Relaxed structures from a DFT study of interstitial Ge at the Lomer edge dislocation in Si (Fd-3m)

They can include metastable forms and reference structures, such as a clean host or a free molecule. Learned potentials proposed many of the starting structures, and made any amorphous part.

The defect in the dipole's cell (GeSi560, charge -1, net moment 1 μB), relaxed in r2SCAN:
561
Lattice="19.118 -19.3038 -1.9265 19.1181 19.3038 1.9234 0 0 15.3992" pbc="T T T"
Si 19.208 -17.245 -0.004
Si 21.222 -15.861 -0.004
Si 17.394 -15.842 -0.004
Si 15.888 -11.692 0.001
Si 19.628 -11.74 -0.002
Si 23.473 -11.724 -0.002
Si 12.125 -11.569 0
Si 25.452 -10.355 -0.001
Si 14.047 -10.302 -0.001
Si 17.777 -10.327 0
Si 21.55 -10.343 -0.003
Si 8.277 -6.475 -0.001
Si 12.116 -6.475 -0.001
Si 15.824 -6.314 -0.002
Si 19.526 -6.194 -0.002
Si 23.394 -6.16 -0.002
Si 27.353 -6.02 0.002
Si 31.279 -6.028 0.002
Si 10.196 -5.239 -0.001
Si 6.496 -5.024 -0.001
Si 13.897 -5.025 -0.002
Si 17.573 -4.816 -0.002
Si 21.388 -4.802 -0.001
Si 25.284 -4.73 0.001
Si 33.345 -4.738 -0.001
Si 29.312 -4.551 0.014
Si 9.004 -1.243 -0.002
Si 11.385 -1.244 -0.001
Si 5.416 -0.763 -0.001
Si 14.971 -0.762 -0.002
Si 1.547 -0.706 -0.001
Si 18.838 -0.704 -0.002
Si 22.709 -0.66 -0.002
Si 35.91 -0.665 -0.004
Si 26.646 -0.538 0.008
Si 31.963 -0.548 0.001
Si 18.867 -18.589 1.92
Si 17.58 -14.489 1.923
Si 21.398 -14.492 1.922
Si 19.53 -13.107 1.923
Si 23.398 -13.129 1.922
Si 15.816 -13.008 1.927
Si 10.197 -9.019 1.924
Si 14.049 -9.017 1.923
Si 17.78 -8.989 1.923
Si 21.55 -8.953 1.922
Si 25.457 -8.918 1.926
Si 29.322 -8.916 1.922
Si 8.268 -7.752 1.923
Si 12.127 -7.752 1.923
Si 15.89 -7.628 1.923
Si 19.622 -7.563 1.922
Si 23.466 -7.564 1.923
Si 27.386 -7.462 1.932
Si 10.195 -3.993 1.924
Si 6.588 -3.723 1.923
Si 13.803 -3.723 1.923
Si 17.381 -3.458 1.923
Si 21.202 -3.429 1.923
Si 25.145 -3.332 1.926
Si 33.482 -3.344 1.923
Si 8.508 -2.477 1.923
Si 11.883 -2.478 1.923
Si 4.995 -2.096 1.924
Si 15.394 -2.095 1.923
Si 19.185 -2.046 1.923
Si 23.038 -2.009 1.926
Si 35.585 -2.019 1.921
Si 31.583 -1.899 1.929
Si 7.942 1.901 1.923
Si 12.44 1.9 1.923
Si 3.946 2.027 1.923
Si 16.433 2.029 1.921
Si 20.285 2.065 1.92
Si 34.529 2.098 1.922
Si 24.021 2.173 1.873
Si 30.998 2.442 1.94
Si 27.603 2.467 1.931
Si 10.191 3.117 1.923
Si 6.048 3.35 1.923
Si 14.333 3.349 1.922
Si 18.276 3.441 1.923
Si 22.061 3.514 1.898
Si 25.688 3.726 1.916
Si 32.913 3.704 1.924
Si 29.308 3.966 1.928
Si 8.259 7.494 1.923
Si 12.13 7.49 1.922
Si 16.042 7.566 1.917
Si 19.874 7.573 1.918
Si 23.614 7.622 1.921
Si 27.383 7.738 1.923
Si 10.196 8.939 1.923
Si 14.068 8.926 1.913
Si 17.956 8.96 1.919
Si 21.727 8.984 1.921
Si 25.461 9.005 1.922
Si 29.314 9.004 1.923
Si 23.687 12.992 1.922
Si 16.118 13.14 1.924
Si 19.983 13.111 1.923
Si 18.121 14.499 1.924
Si 21.936 14.488 1.923
Si 29.318 -3.092 1.957
Si 27.014 -1.863 1.959
Si 19.204 -17.246 3.848
Si 21.22 -15.863 3.847
Si 17.389 -15.844 3.848
Si 15.89 -11.69 3.848
Si 19.629 -11.74 3.848
Si 23.472 -11.725 3.847
Si 12.124 -11.569 3.848
Si 25.452 -10.358 3.847
Si 14.046 -10.302 3.848
Si 17.778 -10.325 3.848
Si 21.55 -10.343 3.847
Si 8.28 -6.477 3.848
Si 12.117 -6.476 3.847
Si 15.824 -6.314 3.847
Si 19.526 -6.194 3.847
Si 23.395 -6.16 3.846
Si 31.34 -6.082 3.817
Si 10.198 -5.24 3.848
Si 6.501 -5.025 3.848
Si 13.897 -5.025 3.848
Si 17.571 -4.815 3.848
Si 21.384 -4.798 3.85
Si 33.396 -4.754 3.841
Si 25.286 -4.731 3.848
Si 29.414 -4.632 3.826
Si 9.005 -1.244 3.848
Si 11.384 -1.245 3.848
Si 5.423 -0.761 3.848
Si 14.961 -0.761 3.847
Si 1.56 -0.705 3.847
Si 18.817 -0.699 3.845
Si 22.668 -0.651 3.843
Si 35.933 -0.663 3.842
Si 26.428 -0.411 3.784
Si 7.553 0.55 3.848
Si 12.832 0.55 3.848
Si 3.617 0.673 3.848
Si 16.762 0.678 3.846
Si 20.622 0.722 3.848
Si 34.112 0.762 3.844
Si 24.386 0.882 3.788
Si 10.192 4.58 3.848
Si 6.173 4.748 3.848
Si 14.211 4.747 3.848
Si 18.102 4.813 3.847
Si 21.902 4.842 3.843
Si 25.602 5.019 3.847
Si 29.309 5.22 3.848
Si 8.233 6.046 3.848
Si 12.153 6.043 3.847
Si 16.106 6.171 3.846
Si 19.959 6.213 3.846
Si 23.676 6.311 3.847
Si 27.391 6.461 3.848
Si 31.228 6.458 3.848
Si 17.968 10.346 3.843
Si 21.733 10.318 3.845
Si 25.463 10.288 3.847
Si 14.082 10.351 3.834
Si 16.057 11.726 3.84
Si 19.892 11.739 3.845
Si 23.622 11.678 3.846
Si 12.17 11.795 3.83
Si 22.129 15.845 3.847
Si 18.307 15.87 3.848
Si 20.321 17.254 3.847
Si 27.378 -6.015 3.864
Si 31.999 -0.574 3.86
Si 28.089 1.206 3.853
Si 30.475 1.177 3.852
Si 33.006 5.001 3.853
Si 18.867 -18.589 5.776
Si 17.58 -14.488 5.772
Si 21.398 -14.492 5.772
Si 19.53 -13.107 5.773
Si 23.398 -13.129 5.772
Si 15.816 -13.008 5.77
Si 10.197 -9.018 5.773
Si 14.049 -9.016 5.773
Si 17.781 -8.987 5.773
Si 21.552 -8.951 5.772
Si 25.454 -8.923 5.772
Si 29.325 -8.919 5.772
Si 8.267 -7.751 5.774
Si 12.127 -7.751 5.773
Si 15.891 -7.627 5.773
Si 19.624 -7.562 5.772
Si 23.47 -7.562 5.772
Si 27.386 -7.477 5.772
Si 10.197 -3.995 5.774
Si 6.6 -3.725 5.774
Si 13.796 -3.725 5.773
Si 17.357 -3.459 5.773
Si 21.143 -3.427 5.773
Si 25 -3.359 5.772
Si 33.701 -3.384 5.771
Si 29.85 -3.341 5.773
Si 8.514 -2.478 5.773
Si 11.88 -2.478 5.774
Si 5.015 -2.096 5.774
Si 15.38 -2.094 5.773
Si 19.148 -2.043 5.773
Si 22.962 -2.012 5.773
Si 31.855 -1.998 5.772
Si 35.704 -2.025 5.771
Si 26.517 -1.62 5.771
Ge 28.84 -1.211 5.775
Si 7.942 1.901 5.774
Si 12.44 1.9 5.774
Si 3.945 2.027 5.774
Si 16.432 2.03 5.773
Si 20.283 2.067 5.773
Si 24.037 2.148 5.773
Si 34.524 2.094 5.771
Si 30.968 2.429 5.772
Si 27.61 2.459 5.772
Si 10.191 3.118 5.774
Si 6.048 3.349 5.774
Si 14.332 3.349 5.774
Si 18.273 3.445 5.773
Si 22.074 3.498 5.773
Si 25.69 3.715 5.772
Si 32.895 3.685 5.772
Si 29.301 3.972 5.772
Si 8.261 7.494 5.774
Si 12.133 7.489 5.773
Si 16.039 7.57 5.773
Si 19.872 7.574 5.772
Si 23.613 7.623 5.772
Si 27.382 7.737 5.772
Si 10.199 8.936 5.773
Si 14.066 8.933 5.771
Si 17.955 8.964 5.772
Si 21.726 8.985 5.772
Si 25.461 9.005 5.772
Si 29.313 9.004 5.772
Si 23.694 12.99 5.771
Si 16.15 13.122 5.763
Si 20 13.105 5.769
Si 18.145 14.496 5.771
Si 21.948 14.488 5.772
Si 19.208 -17.245 7.7
Si 21.222 -15.861 7.699
Si 17.394 -15.842 7.699
Si 15.889 -11.692 7.695
Si 19.629 -11.739 7.697
Si 23.472 -11.725 7.697
Si 12.126 -11.568 7.696
Si 25.452 -10.358 7.697
Si 14.047 -10.301 7.697
Si 17.778 -10.326 7.696
Si 21.55 -10.342 7.697
Si 8.281 -6.476 7.699
Si 12.117 -6.476 7.699
Si 15.823 -6.314 7.699
Si 19.526 -6.194 7.698
Si 23.395 -6.16 7.698
Si 31.341 -6.082 7.727
Si 27.378 -6.015 7.68
Si 10.198 -5.24 7.699
Si 6.501 -5.025 7.699
Si 13.897 -5.025 7.699
Si 17.571 -4.815 7.697
Si 21.384 -4.798 7.695
Si 33.395 -4.753 7.702
Si 25.287 -4.731 7.696
Si 29.414 -4.633 7.72
Si 9.004 -1.244 7.699
Si 11.384 -1.245 7.7
Si 5.423 -0.761 7.701
Si 14.961 -0.761 7.699
Si 1.56 -0.705 7.702
Si 18.816 -0.699 7.701
Si 22.667 -0.651 7.703
Si 35.933 -0.663 7.7
Si 32 -0.574 7.683
Si 7.553 0.55 7.7
Si 12.832 0.55 7.699
Si 3.617 0.673 7.701
Si 16.761 0.678 7.7
Si 20.621 0.723 7.699
Si 34.112 0.762 7.699
Si 28.089 1.206 7.691
Si 30.476 1.177 7.693
Si 10.192 4.58 7.699
Si 6.173 4.748 7.699
Si 14.211 4.747 7.699
Si 18.102 4.814 7.699
Si 21.902 4.843 7.703
Si 25.602 5.019 7.697
Si 33.006 5.001 7.691
Si 29.309 5.22 7.696
Si 8.233 6.045 7.699
Si 12.154 6.043 7.699
Si 16.106 6.171 7.699
Si 19.959 6.214 7.7
Si 23.677 6.311 7.698
Si 27.391 6.461 7.697
Si 31.228 6.458 7.696
Si 17.965 10.35 7.699
Si 21.731 10.32 7.698
Si 25.463 10.289 7.697
Si 14.074 10.365 7.699
Si 16.053 11.735 7.699
Si 19.891 11.743 7.698
Si 23.622 11.679 7.697
Si 12.158 11.814 7.698
Si 22.163 15.841 7.698
Si 18.391 15.858 7.698
Si 20.37 17.252 7.698
Si 26.429 -0.412 7.759
Si 24.386 0.882 7.757
Si 18.855 -18.591 9.623
Si 17.582 -14.486 9.623
Si 21.399 -14.491 9.623
Si 19.532 -13.106 9.623
Si 23.399 -13.128 9.622
Si 15.821 -13.002 9.622
Si 10.198 -9.019 9.623
Si 14.049 -9.018 9.623
Si 17.78 -8.989 9.622
Si 21.551 -8.952 9.622
Si 25.457 -8.918 9.618
Si 29.322 -8.915 9.621
Si 8.269 -7.751 9.624
Si 12.127 -7.752 9.623
Si 15.89 -7.628 9.624
Si 19.622 -7.564 9.622
Si 23.467 -7.563 9.621
Si 27.386 -7.461 9.612
Si 10.195 -3.993 9.624
Si 6.588 -3.723 9.624
Si 13.803 -3.724 9.624
Si 17.381 -3.458 9.623
Si 21.202 -3.43 9.622
Si 25.146 -3.332 9.618
Si 33.482 -3.344 9.621
Si 29.318 -3.093 9.587
Si 8.508 -2.477 9.624
Si 11.883 -2.478 9.624
Si 4.995 -2.096 9.625
Si 15.394 -2.096 9.623
Si 19.185 -2.047 9.622
Si 23.038 -2.01 9.619
Si 35.585 -2.019 9.622
Si 27.014 -1.864 9.585
Si 31.583 -1.899 9.615
Si 7.942 1.901 9.624
Si 12.441 1.9 9.625
Si 3.946 2.027 9.625
Si 16.433 2.03 9.626
Si 20.284 2.067 9.626
Si 34.529 2.098 9.62
Si 30.998 2.442 9.605
Si 27.603 2.467 9.613
Si 10.191 3.118 9.625
Si 6.048 3.35 9.624
Si 14.332 3.35 9.625
Si 18.274 3.444 9.625
Si 22.06 3.515 9.649
Si 25.687 3.727 9.629
Si 32.913 3.704 9.619
Si 29.308 3.966 9.616
Si 8.261 7.494 9.624
Si 12.133 7.49 9.625
Si 16.039 7.571 9.625
Si 19.873 7.575 9.626
Si 23.613 7.624 9.623
Si 27.383 7.739 9.621
Si 10.199 8.936 9.624
Si 14.066 8.934 9.627
Si 17.955 8.964 9.626
Si 21.726 8.986 9.623
Si 25.461 9.006 9.623
Si 29.314 9.004 9.621
Si 23.695 12.99 9.624
Si 16.148 13.124 9.633
Si 19.999 13.106 9.626
Si 18.144 14.497 9.625
Si 21.949 14.488 9.623
Si 24.021 2.173 9.672
Si 19.203 -17.247 11.548
Si 21.22 -15.862 11.547
Si 17.39 -15.843 11.547
Si 15.891 -11.689 11.548
Si 19.63 -11.739 11.548
Si 23.474 -11.723 11.546
Si 12.126 -11.569 11.548
Si 25.452 -10.355 11.545
Si 10.198 -10.298 11.549
Si 14.047 -10.302 11.548
Si 17.779 -10.324 11.548
Si 21.551 -10.342 11.547
Si 8.277 -6.475 11.549
Si 12.115 -6.476 11.548
Si 15.824 -6.314 11.548
Si 19.526 -6.195 11.547
Si 23.393 -6.16 11.546
Si 27.353 -6.02 11.542
Si 31.279 -6.027 11.543
Si 10.196 -5.24 11.549
Si 6.496 -5.024 11.549
Si 13.897 -5.026 11.548
Si 17.573 -4.816 11.547
Si 21.387 -4.802 11.546
Si 25.284 -4.73 11.543
Si 33.346 -4.738 11.546
Si 29.311 -4.551 11.531
Si 9.004 -1.243 11.548
Si 11.385 -1.245 11.549
Si 5.416 -0.763 11.55
Si 14.971 -0.763 11.548
Si 1.547 -0.706 11.55
Si 18.839 -0.704 11.548
Si 22.709 -0.66 11.547
Si 35.91 -0.665 11.547
Si 26.646 -0.538 11.536
Si 31.963 -0.549 11.543
Si 7.55 0.548 11.549
Si 12.837 0.548 11.548
Si 3.61 0.672 11.549
Si 16.775 0.674 11.548
Si 20.646 0.718 11.547
Si 24.505 0.786 11.547
Si 34.099 0.765 11.545
Si 28.111 1.245 11.542
Si 30.496 1.235 11.544
Si 10.192 4.58 11.549
Si 6.173 4.749 11.549
Si 25.603 5.029 11.55
Si 33.013 5.01 11.543
Si 29.313 5.222 11.538
Si 8.233 6.046 11.549
Si 27.396 6.466 11.547
Si 31.231 6.461 11.545
Si 21.732 10.321 11.549
Si 25.465 10.289 11.548
Si 23.623 11.678 11.549
Si 22.129 15.845 11.548
Si 18.307 15.87 11.549
Si 20.321 17.254 11.548
Si 14.211 4.747 11.55
Si 18.102 4.814 11.551
Si 21.896 4.853 11.567
Si 12.153 6.044 11.55
Si 16.106 6.172 11.551
Si 19.953 6.221 11.558
Si 23.675 6.316 11.551
Si 14.082 10.352 11.564
Si 17.965 10.35 11.552
Si 16.055 11.729 11.556
Si 19.891 11.741 11.55
Si 12.17 11.795 11.567
Si 18.855 -18.591 13.472
Si 17.582 -14.487 13.471
Si 21.4 -14.49 13.471
Si 19.532 -13.106 13.471
Si 23.4 -13.126 13.471
Si 15.821 -13.003 13.473
Si 10.197 -9.018 13.474
Si 14.048 -9.017 13.473
Si 17.78 -8.989 13.474
Si 21.551 -8.951 13.472
Si 25.452 -8.921 13.472
Si 29.313 -8.913 13.472
Si 8.267 -7.75 13.474
Si 12.127 -7.751 13.474
Si 15.89 -7.628 13.473
Si 19.622 -7.563 13.473
Si 23.467 -7.561 13.472
Si 27.377 -7.465 13.472
Si 10.195 -3.993 13.473
Si 6.587 -3.722 13.474
Si 13.804 -3.724 13.473
Si 17.384 -3.459 13.472
Si 21.209 -3.431 13.472
Si 25.157 -3.335 13.472
Si 33.468 -3.341 13.472
Si 29.311 -3.104 13.472
Si 8.507 -2.477 13.473
Si 11.883 -2.478 13.473
Si 4.992 -2.097 13.474
Si 15.397 -2.097 13.472
Si 19.191 -2.049 13.472
Si 23.048 -2.013 13.472
Si 35.575 -2.019 13.471
Si 27.045 -1.881 13.471
Si 31.572 -1.894 13.472
Si 7.941 1.9 13.473
Si 12.444 1.899 13.473
Si 3.943 2.026 13.474
Si 16.442 2.027 13.473
Si 20.299 2.06 13.472
Si 24.087 2.112 13.472
Si 34.522 2.096 13.471
Si 27.618 2.471 13.471
Si 30.994 2.464 13.472
Si 10.192 3.117 13.473
Si 6.047 3.349 13.473
Si 14.337 3.348 13.473
Si 18.285 3.44 13.472
Si 22.101 3.476 13.472
Si 25.698 3.723 13.472
Si 32.917 3.711 13.471
Si 29.31 3.985 13.471
Si 8.259 7.495 13.473
Si 12.13 7.491 13.475
Si 16.04 7.568 13.48
Si 19.864 7.587 13.475
Si 23.613 7.63 13.473
Si 27.388 7.74 13.472
Si 10.195 8.939 13.473
Si 14.067 8.927 13.484
Si 17.949 8.969 13.477
Si 21.724 8.989 13.474
Si 25.464 9.006 13.473
Si 23.687 12.993 13.473
Si 16.118 13.139 13.474
Si 19.983 13.111 13.474
Si 18.121 14.499 13.473
Si 21.936 14.488 13.473
Si 7.549 0.548 15.398
Si 12.837 0.548 15.398
Si 3.61 0.672 15.398
Si 16.775 0.674 15.397
Si 20.646 0.718 15.397
Si 24.506 0.786 15.397
Si 34.099 0.765 15.397
Si 28.111 1.245 15.401
Si 30.496 1.235 15.4
Si 10.192 4.579 15.398
Si 6.173 4.749 15.398
Si 14.211 4.746 15.397
Si 18.107 4.808 15.396
Si 21.897 4.851 15.378
Si 25.605 5.027 15.394
Si 33.013 5.009 15.399
Si 29.313 5.221 15.405
Si 8.232 6.046 15.398
Si 12.152 6.043 15.397
Si 16.112 6.162 15.397
Si 19.956 6.217 15.388
Si 23.676 6.314 15.393
Si 27.396 6.465 15.397
Si 31.231 6.46 15.398
Si 21.727 10.323 15.398
Si 25.462 10.291 15.397
Si 14.059 10.376 15.398
Si 17.955 10.357 15.4
Si 16.04 11.741 15.399
Si 19.883 11.745 15.398
Si 23.619 11.679 15.397
Si 12.134 11.835 15.398
Si 22.124 15.845 15.398
Si 18.298 15.87 15.398
Si 20.315 17.253 15.397
